Simulation summary

CdHg2Te3 (space group Cc), Cl at an interstitial site
functional: a hydrogen-like model (on r2SCAN+rVV10's band mass)
remark: a hydrogen-like estimate
HSE06 donor charge transition level below the conduction band minimum: 0.00 eV
deepest defect energy level above the VBM or below the CBM, whichever is closer (DFT-HSE06): 0.00 eV

NbTi2O6 (2-1-11) (space group P-31m)
functional: DFT-r2SCAN
surface energy: 0.96 J m⁻²

AlY3O6 (space group Cmc21)
functional: an optimally tuned hybrid (PBE-based, with a spin-orbit correction)
computed difference between the minimum direct gap and the fundamental gap with the optimally tuned hybrid functional: 0.14 eV

Cu4La (1 1 2) (space group I-4m2)
functional: the study of adsorption in HSE06 (starting from r2SCAN's structures)
HSE06 adsorption energy of H: -0.834 eV

AgTe5 (space group Cmcm)
functional: DFT-HSE06
computed band-gap energy: 0.00 eV

perovskite ZrCaS3 (space group Pnma)
functional: DFT-HSE06
computed minimum direct energy gap: 2.03 eV
mass per unit volume: 3.41 g/cm^3
energy above the convex hull of competing phases: 45 meV atom⁻¹

SnZrO4 (1 0 0) (space group Cmmm)
functional: HSE06, as a correction to r2SCAN+rVV10
HSE06 ionisation potential (IP): 8.55 eV
depth of the HSE06 conduction band edge below the vacuum level at the most stable surface: 4.62 eV

P4Se4 (space group P21/c)
functional: the study of doping limits (r2SCAN+rVV10, against HSE06's band edges)
n-type pinning energy below the CBM: 0.63 eV